Simulation summary

Within r2SCAN on HSE06 geometries, the B_Si–Cᵢ pair in Si (charge 0, spin 1/2, about C2v symmetry, nucleus: Si with 4 Si at 2.34 to 2.36 Å, 4.55 Å from the atom with the most spin, mean of 4 alike) (remark: the isotropic part lacks core polarization) is found to have an isotropic ²⁹Si hyperfine coupling a of -2.88 MHz and an axial ²⁹Si hyperfine coupling b (A∥ = a + 2b) of -1.05 MHz.